{"compound": "(0 0 1)-oriented tetragonal Ru2YSi2 surface", "space_group": "I4/mmm", "method": "r²SCAN", "workfunction [eV]": 2.39}
{"compound": "rhombohedral Sr6YGaB6O18", "space_group": "R-3", "method": "r2SCANh", "magnetic moment per atom [Bohr magnetons per atom]": 0.00}
{"compound": "monoclinic NiZnSi2O6", "space_group": "C2/c", "method": "HSE", "remark": "the magnetic order is undecided", "magnetic moment per atom [Bohr magnetons per atom]": 0.00}
{"compound": "orthorhombic Li2NaAsO4", "space_group": "Pmn2_1", "method": "r2SCAN+rVV10", "magnetic moment per atom [Bohr magnetons per atom]": 0.00}
{"compound": "(2 1 0)-oriented orthorhombic AgTlS surface", "space_group": "Pnma", "method": "r²SCAN", "surface energy γ [J/m^2]": 0.29}
{"compound": "PdPt8Sn7S8", "space_group": "P1", "method": "r²SCAN", "cell volume per atom [Å3/atom]": 19.3}
{"compound": "PaSc3", "space_group": "P-6m2", "method": "GGA-PBEsol", "bulk modulus K [GPa]": 67}
{"compound": "orthorhombic magnesium heptaboride", "space_group": "Imma", "method": "r²SCAN", "ion-clamped dielectric constant (r²SCAN)": 8.61}
{"compound": "rhombohedral TaTiC2", "space_group": "R-3m", "method": "r²SCAN", "elongation of the equilibrium crystal shape": 1, "Wulff shape flatness": 1.003, "relative area of the most exposed facet family in the Wulff construction [%]": 100, "area-averaged γ of the equilibrium crystal shape (ECS) [J/m^2]": 1.70, "formation energy of a 5 nm nanoparticle [eV atom⁻¹]": -0.728, "sphericity of the equilibrium crystal shape": 0.81}
{"compound": "triclinic Li3GaB2O6", "space_group": "P-1", "method": "r²SCAN", "calculated density [g cm⁻³]": 2.97, "energy relative to competing phases [meV atom⁻¹]": 14, "E_coh [eV atom⁻¹]": 5.52}
{"compound": "monoclinic Ta2TiZnO8", "space_group": "P2", "method": "r²SCAN", "bulk modulus K [GPa]": 193}
{"compound": "(10-10)-oriented LN-type zinc metastannate surface", "method": "HSE06, as a correction to r2SCAN+rVV10", "ionization energy I from DFT-HSE06 [eV]": 7.78, "depth of the HSE06 conduction band minimum below the vacuum level [eV]": 4.60}